DFT results

We ran DFT (PBEsol) on Re at the Σ5 (210)[001] symmetric tilt grain boundary in fcc Cu (one solute atom per 0.86 nm²) (remark: only its sign in r2SCAN was checked against measurements) and found that its Rice-Wang embrittlement energy per solute atom, signed negative for embrittlers and positive for cohesion enhancers, solute not redistributed after cleavage is 1.79 eV.